Simulation summary

MgO in Fm-3m, -1.5% biaxial strain in the (001) plane
functional: GW (G0W0@PBE)
calculated band gap: 7.36 eV
experimental value: unstrained MgO (Fm-3m): band gap 7.6 eV